1. Y2ZrCu6 (space group P6/mmm): PET-OMat-S (machine-learned potential) elastic constant C44 20.17 GPa, Poisson's ratio (Hill average) 0.396, longitudinal speed of sound in a polycrystal 3.948 km/s, transverse speed of sound in a polycrystal 1.638 km/s, elastic Debye temperature 213.5 K
2. trigonal intermetallic SrMgIn2Ga2 (space group P-3m1): PET-OMat-S (machine-learned potential) lowest optical phonon at the zone centre (negative if imaginary) 53.01 cm⁻¹
3. triclinic CH8N4O4Te (space group P-1): rVV10 hole mass (harmonic mean over directions) 2.771 m_e, shear modulus (Hill average) 7.64 GPa, Young's modulus (Hill average) 20.12 GPa, Poisson's ratio (Hill average) 0.316
4. trigonal Ga2Al2PAs3 (space group P3m1), +1% uniaxial deformation along [0001]: DFT-r2SCAN mean electron effective mass 0.33 electron masses